Calculated properties

DFT-r2SCAN gives BaLaPd2 [P21/m] a total magnetic moment per atom of 0.00 μB/atom.

DFT-r2SCAN predicts that hexagonal Cu3Ga [P6_3/mmc, hexagonal] has a formation energy per atom of -0.11 eV/atom.

r2SCAN+rVV10 gives trigonal O7SSeTi [P-3, trigonal] a formation energy per atom of -1.79 eV/atom.

band alignment in G0W0 (on r2SCAN's bands) gives a (0001)-oriented rhombohedral BeO4Sr3 surface [R-3c, rhombohedral] (remark: about 1.4 eV less on a face of like energy) an IP (G0W0, most stable surface) of 5.65 eV and an electron affinity χ at the G_0W_0 level of -0.02 eV.

DFT-r2SCAN gives a (011)-oriented orthorhombic Au3IrZr2 surface [Amm2, orthorhombic] a surface energy per unit area of 1.67 J/m^2.

r2SCAN+rVV10 gives the (110) surface of Te4S5 [C2] a surface energy per unit area of 0.21 J/m^2.

DFT-r2SCAN predicts that a (010)-oriented orthorhombic Al2O7Si2 surface [Pnma, orthorhombic] has a surface energy per unit area of 0.93 J/m^2.

DFT-r2SCAN gives a (001)-oriented tetragonal Al2CS surface [P-4m2, tetragonal] an ionisation energy of 6.67 eV.

DFT-r2SCAN gives tetragonal Nd2O4Zn [P4_2/ncm, tetragonal] a theoretical density of 7.32 g/cm^3.

DFT-r2SCAN predicts that orthorhombic ordered In0.5Al0.5P [Pna2_1, orthorhombic] has a total magnetic moment per atom of 0.00 μB/atom.

HSEsol gives orthorhombic Gd3I3KNO2 [Fmmm, orthorhombic] a maximum local magnetic moment of 6.85 μ_B, a magnetization of 0.00 T and an energy advantage of parallel spin alignment over the best alternative arrangement of -4 meV per magnetic atom.

HSE06, as a correction to r2SCAN+rVV10 gives the (001) surface of Pr6OsBr10 [P-1] (remark: 4f levels left out) an ionisation potential at the HSE06 level of 4.24 eV and an electron affinity χ calculated with HSE06 of 3.76 eV.

optB86b-vdW gives Cs3Li2SiAs3 [C2/m] a formation energy per atom of -0.60 eV/atom.

r2SCAN+U predicts that monoclinic CrLa2O6 [C2/c, monoclinic] has an incompressibility of 109 GPa.

DFT-r2SCAN gives monoclinic Bi3C4Hf5 [C2/m, monoclinic] a volume per atom of 18.8 A^3/atom.

DFT-r2SCAN gives cubic Pt21Ru3Y8 [Fm-3m, cubic] (remark: the magnetic order is undecided) a total magnetic moment per atom of 0.04 μB/atom.

r2SCAN+D4 predicts that Hg3Bi2Sb2 [R-3m] has a volume per atom of 30.1 A^3/atom.

DFT-r2SCAN gives orthorhombic HfSiZn [Pnma, orthorhombic] a formation energy per atom of -0.51 eV/atom.

DFT-r2SCAN predicts that a (100)-oriented triclinic BLiO5Te surface [P-1, triclinic] has a surface energy per unit area of 0.54 J/m^2.

DFT-HSE06 predicts that AgAl5Se4S4 [F-43m] has a total magnetic moment per atom of 0.00 μB/atom.

DFT-HSE06 gives tetragonal Gd3H10Lu5O10Sc2 [P-4m2, tetragonal] a calculated band gap of 3.95 eV.

DFT-r2SCAN predicts that La2MgNiO6 [R-3] (element: O) has a surface V_O formation energy of 1.11 eV.

DFT-PBEsol gives a (10-12)-oriented hexagonal H2LaOsSi surface [P6_3/mmc, hexagonal] an E_vac − EF of 3.84 eV.

DFT-HSE06 gives orthorhombic AlCa2O5Sc [Pnma, orthorhombic] a formation energy per atom of -3.25 eV/atom.